Computed values

the reaction Al(CH3CH(CH2)CH3)2* + ZrI4* → Al(CH3CH(CH2)CH3)2I* + ZrI3* on Al-terminated D023-ZrAl3(110) by harmonic transition-state theory on optB88-vdW//rev-vdW-DF2 (remark: the same calculation in rev-vdW-DF2 missed its lab check on barriers; close to its periodic image, so may depend on the cell's size) → log₁₀(k_1/s⁻¹), forward step, per site with θ = 1 for each adsorbed reactant, T = 200 °C 7.4, log₁₀(k_1/s⁻¹), forward step, per site with θ = 1 for each adsorbed reactant, T = 300 °C 8.3, log₁₀(k_1/s⁻¹), forward step, per site with θ = 1 for each adsorbed reactant, T = 400 °C 9.0, log10 of the site-normalized backward rate constant in s⁻¹ at unit coverages, 300 °C 11.9
SiO₂ film on (11-20)-oriented 4H-SiC, O atom (bonded to 3 Si at 1.76 to 1.86 Å; 3.6 Å from the defect's centre; 3.5 Å into the amorphous SiO2 from the interface) at an O vacancy (charge +2; 2.0 Å into the amorphous SiO2 from the interface) in a stack by HSE06 ΔSCF (remark: atoms' shifts narrowly missed their lab check; one small model of the interface; atoms move off their sites) → O 1s XPS peak shift toward higher binding energy from the average position inside the amorphous SiO₂ before the defect is introduced 2.91 eV